Simulation summary

PBE0-D3(BJ) on r2SCAN+rVV10 geometries gives the reaction Si-O + H2 → Si-H + H-O of one molecule with one Si-O bond in porous organosilicate glass (SiCOH) with two methyl groups to three Si (modelled as Si27C18O45H54) (at one 1.61 Å bond picked as typical, with the attacked Si bonded to 4 O, and the leaving O to 2 Si at an angle of 143° to the bond) (remark: the glass is a bond-switching model) a calculated supercell bandgap at the Γ point prior to insertion of the molecule of 7.70 eV, a calculated Γ–Γ gap of the periodic cell at the reactant-complex geometry of 7.72 eV, a calculated zone-centre energy gap of the cell at the reaction's saddle point of 6.67 eV and a calculated supercell band gap at Γ in the product state of 7.61 eV. RPBE//r2SCAN+rVV10 predicts that the reaction Mo(C6H6)2 → C12H11Mo* + H* (by C-H scission) on bare W(110) (1.13 nm² cell) (remark: r2SCAN+rVV10 missed its lab check on barriers; a structure isn't fully relaxed; crowded by its periodic images) has an apparent activation energy relative to the separated reactants of -0.47 eV.